First-principles data

RhFeSrP2 [I-4m2]
functional: DFT-PBEsol
density of electronic states g(E) within roughly 0.4 eV on either side of the Fermi level: 0.458 states/eV per atom
Γ-point frequency of the computational cell's topmost phonon branch: 429.2 cm^-1

WVNbTi [F-43m], pressurized to 4.5 GPa
functional: DFT (LDA)
volume: 15 Å³ per atom